With DFT (PBEsol), we obtain for HfTi₃Si₄ (Pm, No. 6) (-2% biaxial strain in the (001) plane) a maximum distance from Ti to its first-shell neighbors of 2.827 Å and a (001) out-of-plane strain of 1.866 %.

Calculations on CaPbTi₂O₅S (Amm2, No. 38) with DFT (PBE) yield a maximum distance from Ti to its first-shell neighbors of 1.953 Å.